DFT results

fourth transition state in the aqueous oxidation of the In-N bond of InCl2(H2O)-NH2 (a cluster model of InN) by Br2, 3 further explicit waters, etchant at 1 mol/L, multistep oxidation; at this point: In-N breaks by ωB97M-V/SMD//B3LYP-D4 -> Wiberg bond index of the In–N bond to the leaving group 0.07, q_IAO(central In) 1.14 e, leaving N atom charge (IAO) -0.70 e